{"compound": "gas-phase negative ion formation via e⁻ + As(O)H₂ → AsH₂⁻ + O", "method": "ωB97M-V//ωB97X-D3(BJ)", "remark": "not checked against measurements", "0 K thermochemical threshold energy [eV]": 2.07}